{"compound": "VRh", "space_group": "Cmmm", "method": "WC", "computed electronic band gap [eV]": 0.00}
{"compound": "Ni4Cu3In3", "space_group": "P2/m", "method": "HSE06", "computed electronic band gap [eV]": 0.00}